First-principles data

Task: estimate the transition-state theory on optB88-vdW//r2SCAN+rVV10 result for tris(cyclopentadienyl)lanthanum adsorbed on a full inhibitor layer of (dimethylamino)trimethylsilane (bound by SiMe3(NMe2) + H* → SiC3H9* + C2H7N; 2.5 per nm²) on amorphous HfO2 with 6.7 OH per nm² (1.19 nm² cell) (remark: not checked against measurements; one patch of a glass that a learned potential made; with estimated vibrations).
Answer: Arrhenius parameter Ea of molecular desorption at 250 °C 1.26 eV, log10 k_des (k_des in s⁻¹) for desorption of the intact molecule at 150 °C 2.6, log10 k_des (k_des in s⁻¹) for desorption of the intact molecule at 250 °C 5.5 and log10 k_des (k_des in s⁻¹) for desorption of the intact molecule at 350 °C 7.4